{"formula": "surface step Si2H6* + Cl* → SiH3SiH2* + HCl* on the Ni/Si-terminated NiSi(111) surface at a preadsorbed Cl coverage of 6.9 nm⁻²", "case": "cell cross-section 1.16 nm^2", "xc": "rev-vdW-DF2", "remark": "the surface itself rearranges", "length of the breaking Si-H bond in the transition state [Å]": 1.97, "length of the forming H-Cl bond in the transition state [Å]": 1.57, "ν‡ (magnitude of the imaginary frequency, fixed slab) [cm^-1]": 768, "net adsorbate charge at the transition state from Bader analysis [e]": -0.20, "E_ZPE(TS) − E_ZPE(IS) [eV]": -0.12}